TiS (P-6m2); GGA-PBEsol; N(E) within ~0.4 eV of EF 0.324 states/eV per atom
HfTiV4Mo2N4 (Pmm2), 1 + 1 superlattice; GGA-PBEsol; N(E) within ~0.4 eV of EF 0.693 states/eV per atom
Co2C (Pnnm, no. 58); r2SCAN+SOC; N(E) within ~0.4 eV of EF 0.982 states/eV per atom
ordered Fe3Al0.5Ga0.5 (P4/mmm, no. 123), 1/1 superlattice; AM05; N(E) within ~0.4 eV of EF 0.984 states/eV per atom; spin polarization near the Fermi level -24.83 %; maximum spin magnetic moment on a single atom 2.394 Bohr magnetons
Ti2ZnN (Cmcm, no. 63); r²SCAN; N(E) within ~0.4 eV of EF 0.510 states/eV per atom
CdTiAlGa (Pmmm, no. 47), 1/1 superlattice; GGA-PBEsol; N(E) within ~0.4 eV of EF 0.385 states/eV per atom; Hill shear modulus 63.71 GPa; Hill Young's modulus EH 159.2 GPa; largest normal-mode wavenumber at the simulation cell's Brillouin-zone center 296.7 cm-1; νH 0.250; speed of sound (longitudinal, polycrystalline) 5.415 km/s
ordered CaGa2Sn0.5Ge0.5 (Cmmm, no. 65); r²SCAN; N(E) within ~0.4 eV of EF 0.403 states/eV per atom
PdPtNi2Ge2 (P21/m), 2 + 2 superlattice; LAK; N(E) within ~0.4 eV of EF 0.229 states/eV per atom
ZrNbFe (P4/mmm, no. 123), 1/1 superlattice; TPSS; N(E) within ~0.4 eV of EF 0.862 states/eV per atom; spin polarization near the Fermi level 2.81 %; maximum spin magnetic moment on a single atom 1.522 Bohr magnetons
Hf2CoNi (P21/m, no. 11); N12; N(E) within ~0.4 eV of EF 0.743 states/eV per atom
Hf3Zr3Ge2N (P31m, no. 157), 1/1 superlattice; GGA-PBEsol; N(E) within ~0.4 eV of EF 0.787 states/eV per atom; largest normal-mode wavenumber at the simulation cell's Brillouin-zone center 407.8 cm-1
Ag2SnP2 (P-3m1, no. 164); HSE; N(E) within ~0.4 eV of EF 0.287 states/eV per atom